DFT results

4H-silicon carbide [P6₃mc, No. 186], point defect Sc_C, on the 2b site with 4 Si neighbours at a mean 1.88 Å by r2SCAN with HSE06 band edges (remark: less sure for a partly filled d or f shell; the host's gap may be too narrow; this method missed its lab check) -> E(+2/+1) - E_VBM 1.07 eV, E_CBM - E(+2/+1) 2.06 eV
monoclinic HfO2 [P21/c], Cr on Hf's site, net spin 2 μB at charge +2 and 1 μB at charge +1 by DD-r2SCAN (remark: the same atoms are lower as another defect; the host itself traps this carrier about as well) -> E(+2/+1) - E_VBM 0.82 eV, E_CBM - E(+2/+1) 5.76 eV
H-adatom-decorated Fe_Mo in isolated 1L 2H-MoS₂ by rev-vdW-DF2 (remark: such values missed their lab check) -> E(0/−1) - E_VBM 1.43 eV, E_CBM - E(0/−1) 0.30 eV, ε(0/-1) vs. vacuum -4.73 eV, E(−1/−2) - E_VBM 3.11 eV, E_CBM - E(−1/−2) -1.39 eV, ε(-1/-2) vs. vacuum -3.05 eV